Computed values

According to HSE12s+SOC, Au2ScBa [P4/mmm] has a cell volume per atom of 24.6 Å³/atom.